Crystal	Space group	Functional	Elastic constant (C44) [GPa]	Elastic constant (C55) [GPa]	Elastic constant (C66) [GPa]
Sc2NiIrIn4	Amm2	r2SCAN meta-GGA	33.6	53.8	77.2
YMg5Pt2	Immm, #71	r2SCAN meta-GGA	18.0	39.6	46.4